Calculated properties

- bcc Mo Σ19 (116)[1-10] symmetric tilt grain boundary containing Si, preferred interstitial site, areal solute density 1/0.61 nm⁻²: DFT-r2SCAN (remark: this method missed its lab check) impurity segregation energy with respect to the substitutional position in bulk Mo (negative = attractive) -0.91 eV